DFT results

compound; system; method; result
gaseous MnI(CO)2; name: dicarbonyliodomanganese; ωB97M-V//ωB97X-D3(BJ); "Mn 3d share of the orbital emptied by vertical ionization 50 %; C 2p share of the orbital emptied by vertical ionization 27 %; O 2p share of the orbital emptied by vertical ionization 16 %; root-mean-square radius of the orbital emptied by vertical ionization 1.8 Å"
gaseous MnBr(CO)2; name: bromodicarbonylmanganese; ωB97M-V//ωB97X-D3(BJ); "Mn 3d share of the orbital emptied by vertical ionization 47 %; C 2p share of the orbital emptied by vertical ionization 28 %; O 2p share of the orbital emptied by vertical ionization 17 %; root-mean-square radius of the orbital emptied by vertical ionization 1.8 Å"
gaseous MnBr(CO)5; name: bromopentacarbonylmanganese; ωB97M-V//ωB97X-D3(BJ); "Mn 3d share of the orbital emptied by vertical ionization 66 %; Br 4p share of the orbital emptied by vertical ionization 20 %; O 2p share of the orbital emptied by vertical ionization 8 %; C 2p share of the orbital emptied by vertical ionization 5 %; root-mean-square radius of the orbital emptied by vertical ionization 1.7 Å"
gaseous MnH(CO)5; name: pentacarbonylhydridomanganese; ωB97M-V//ωB97X-D3(BJ); "Mn 3d share of the orbital emptied by vertical ionization 75 %; O 2p share of the orbital emptied by vertical ionization 14 %; C 2p share of the orbital emptied by vertical ionization 10 %; root-mean-square radius of the orbital emptied by vertical ionization 1.4 Å"
gaseous MnF2; name: manganese difluoride; ωB97M-V//ωB97X-D3(BJ); "Mn 3d share of the orbital emptied by vertical ionization 51 %; Mn 4s share of the orbital emptied by vertical ionization 27 %; F 2p share of the orbital emptied by vertical ionization 20 %; root-mean-square radius of the orbital emptied by vertical ionization 1.3 Å"
gaseous Mn(CO)5; name: pentacarbonylmanganese; ωB97M-V//ωB97X-D3(BJ); "Mn 3d share of the orbital emptied by vertical ionization 44 %; C 2p share of the orbital emptied by vertical ionization 29 %; O 2p share of the orbital emptied by vertical ionization 15 %; C 2s share of the orbital emptied by vertical ionization 4 %; share of the orbital emptied by vertical ionization that lies outside the free atoms' occupied shells 5 %; root-mean-square radius of the orbital emptied by vertical ionization 1.7 Å"